Q: What does DFT (r2SCAN) give for Sc2Mn2Ni3Ru (Fmmm)?
A: The net moment is 1.16 μB/atom.

Task: estimate the DFT-PBEsol result for CuSnO3 (Pnma, orthorhombic).
Answer: net moment 0.20 μB/atom

Q: What does mTASK give for Gd2Si2O7 (C2/m, monoclinic) (+1.5% biaxial strain in the (100) plane)?
A: The net moment is 1.27 μB/atom.

Q: What does hybrid DFT (HSE06) give for TiCrN2 (C2/m, monoclinic) (remark: doubtful)?
A: The net moment is 0.50 μB/atom.

Task: estimate the DFT (r2SCAN) result for Gd3CsNa2S6 (C2/m).
Answer: net moment 1.75 μB/atom

Q: What does DFT-PBEsol give for Fe7Ga (I4/mmm, tetragonal) (-1.5% biaxial strain in the (110) plane)?
A: The net moment is 1.88 μB/atom.

Q: What does DFT (r2SCAN) give for Sc2IrCo (Fm-3m)?
A: The net moment is 0.11 μB/atom.

Q: What does hybrid DFT (HSE06) give for Na3VH6 (R-3, rhombohedral) (on the lattice of Na3CrH6)?
A: The net moment is 0.20 μB/atom.

Task: estimate the mTASK result for MgMn3Se2Te2 (P3m1, trigonal) (at 8 GPa).
Answer: net moment 1.74 μB/atom

Task: estimate the LDA (VWN) result for Ti3Zn2Ge (P4/mmm, tetragonal).
Answer: net moment 0.00 μB/atom

Q: What does DFT (r2SCAN) give for MoMnIrSi (Imm2, orthorhombic) (remark: doubtful)?
A: The net moment is 0.52 μB/atom.

Q: What does DFT (r2SCAN) give for Sr3FeO (Pm-3m, cubic)?
A: The net moment is 0.50 μB/atom.

Q: What does mBEEF give for L12 CrPd3 (Pm-3m, cubic) (+4.5% shear strain between [110] and [001]) (remark: not the ground state)?
A: The net moment is 0.81 μB/atom.

Task: estimate the DFT (LDA) result for L12 Fe3Ga (Pm-3m) (+3% shear strain between [001] and [110]).
Answer: net moment 1.74 μB/atom

Q: What does MS1 give for Cs2VI3F (Immm, orthorhombic) (+3% uniaxial strain along [010], other dimensions held)?
A: The net moment is 0.43 μB/atom.

Q: What does r²SCAN+D3(BJ) give for V2ZrS5Te (P3m1) (on the lattice of V2MoS5Te)?
A: The net moment is 0.21 μB/atom.

Q: What does DFT (r2SCAN) give for TiNbCo6 (P4/mmm, tetragonal) (remark: doubtful)?
A: The net moment is 0.85 μB/atom.

Q: What does DFT (LDA) give for Sr2Cr2OSe2F2 (I4/mmm, tetragonal) (at 12 GPa)?
A: The net moment is 0.56 μB/atom.

Q: What does DFT (r2SCAN) give for CrTiCoSi (F-43m) (remark: doubtful: the run may have ended in a false, metastable or unconverged electronic or spin state)?
A: The net moment is 1.22 μB/atom.

Q: What does DFT-PBEsol give for Nb2CoNi3Si4 (C222, orthorhombic)?
A: The net moment is 0.08 μB/atom.

Task: estimate the hybrid DFT (HSE06) result for Ni2Ta4S7O5 (Amm2, orthorhombic).
Answer: net moment 0.11 μB/atom

Task: estimate the PBEsol+SOC result for AgCo2BO4 (I-42m, tetragonal) (remark: not the ground state).
Answer: net moment 0.75 μB/atom

Task: estimate the DFT (r2SCAN) result for Au2CrO2 (P-3m1) (+1% biaxial strain in the (0001) plane) (remark: doubtful: the k-mesh, or the interpolation on it, may be too coarse).
Answer: net moment 0.54 μB/atom

Q: What does hybrid DFT (HSE06) give for Ni5Al (Cmmm, orthorhombic)?
A: The net moment is 0.55 μB/atom.

Q: What does DFT-PBEsol give for Mn3FeNi2 (P4/mmm) (+3% biaxial strain in the (110) plane, other dimensions held)?
A: The net moment is 2.03 μB/atom.

Task: estimate the DFT-PBEsol result for CeZrPd2Sb2 (C2/m, monoclinic) (-1.5% uniaxial strain along [11-20]).
Answer: net moment 0.00 μB/atom

Q: What does DFT (r2SCAN) give for L12 Ni3In (+2.4% uniaxial strain along [001], other dimensions held)?
A: The net moment is 0.24 μB/atom.

Q: What does DFT-PBEsol give for CaCo2O6 (P-31m, trigonal) (+2.25% uniaxial strain along [11-20], other dimensions held)?
A: The net moment is 0.44 μB/atom.

Task: estimate the hybrid DFT (HSE06) result for IrCo7 (Fm-3m, cubic).
Answer: net moment 1.93 μB/atom

Q: What does r²SCAN+SOC give for Ta2Ti3C2N3 (P3m1, trigonal)?
A: The net moment is 0.22 μB/atom.

Q: What does OFR2 give for NiAu (P4/nmm, tetragonal)?
A: The net moment is 0.27 μB/atom.

Q: What does DFT (LDA) give for Sr2MnO2Cl2 (I4/mmm, tetragonal) (+0.8% uniaxial strain along [001])?
A: The net moment is 0.62 μB/atom.